Simulation summary

Calculations on BaTiO3 in the ilmenite (FeTiO3-type) structure (stress-free, space group R-3) with r²SCAN+rVV10 (remark: not checked against measurements; the ilmenite-type cell's phonons weren't tested) yield an average length of the bonds to barium of 2.724 Å, an effective coordination number (ECoN) of Ba of 7.2, an average length of the bonds to titanium of 1.967 Å and an effective coordination number (ECoN) of Ti of 5.7.